First-principles data

Calculations on an O atom (bonded to 4 In; 3.67 Å from the defect) at interstitial H (charge -1; as H on metal; nearest metals In at 1.7 Å, In at 1.8 Å, In at 2.7 Å, Zn at 3.4 Å and Zn at 3.6 Å) in amorphous In-Zn oxide (In:Zn = 5:1) with DFT (r2SCAN) (remark: not checked against measurements; a learned potential made the glass; usually not the lowest form at this charge; without the cell's charged background, about 0.2 eV higher per unit of positive charge; with the core hole its sign may differ) yield an initial-state O 1s core-level binding energy shift relative to the O average in the defect-free film of -0.04 eV and an initial-state O 1s core-level shift (CLS) from the same atom's binding energy in the pristine structure of -0.21 eV.

With DFT (r2SCAN), we obtain for an O atom (bonded to 3 Ga; 3.22 Å from the defect) at an O vacancy (charge 0; the missing O was bonded to 3 Ga; nearest metals Ga at 1.6 Å, Ga at 1.7 Å, Zn at 3.4 Å, Zn at 3.4 Å and Ga at 3.5 Å) in Ga-Zn-O in the amorphous phase (Ga:Zn at. ratio 2:1) (remark: not checked against measurements; a learned potential made the glass; includes a lasting rearrangement of the glass; with the core hole its sign may differ) an initial-state O 1s core-level binding energy shift relative to the O average in the defect-free film of 0.35 eV and an initial-state O 1s core-level shift (CLS) from the same atom's binding energy in the pristine structure of -0.04 eV.

With DFT (r2SCAN), we obtain for an O atom (bonded to 2 In and 2 Zn; 3.32 Å from the defect) at an O vacancy holding one H (charge -1; as H on metal; the missing O was bonded to 2 In and 2 Zn; nearest metals Zn at 1.5 Å, In at 1.7 Å, Zn at 2.1 Å, In at 2.5 Å and In at 3.5 Å) in amorphous InGaZnO_x (In/Ga/Zn molar ratio 2/1/3) (remark: not checked against measurements; a learned potential made the glass; it may ionize in a larger cell; metals trap two of the electrons, and in HSE06 such forms are almost never as stable as charge +1; without the cell's charged background, about 0.2 eV higher per unit of positive charge; with the core hole its sign may differ) an initial-state O 1s core-level binding energy shift relative to the O average in the defect-free film of -0.07 eV and an initial-state O 1s core-level shift (CLS) from the same atom's binding energy in the pristine structure of -0.08 eV.

With DFT (r2SCAN), we obtain for an O atom (bonded to 1 In and 2 Ga; 3.34 Å from the defect) at interstitial H (charge +1; as a hydroxyl; nearest metals Ga at 2.3 Å, In at 2.4 Å, Ga at 2.5 Å, In at 2.7 Å and Ga at 2.8 Å) in In-Ga-O in the amorphous phase (In:Ga at. ratio 1:5) (remark: not checked against measurements; a learned potential made the glass; without the cell's charged background, about 0.2 eV higher per unit of positive charge; with the core hole its sign may differ) an initial-state O 1s core-level binding energy shift relative to the O average in the defect-free film of -0.03 eV and an initial-state O 1s core-level shift (CLS) from the same atom's binding energy in the pristine structure of 0.13 eV.